{"compound": "orthorhombic MgIn₂ZrN₄", "space_group": "Pmm2", "method": "PBEsol", "speed of sound (shear waves, polycrystal) [km s⁻¹]": 3.143, "elastic-constant Debye temperature TD [K]": 434.9}